{"compound": "Ni2GaAs", "space_group": "Pmn21", "system": "no spin", "method": "r²SCAN", "computed VBM–CBM gap [eV]": 0.0}
{"compound": "Cu2HPd2", "space_group": "P4/mmm", "method": "r²SCAN", "computed VBM–CBM gap [eV]": 0.0}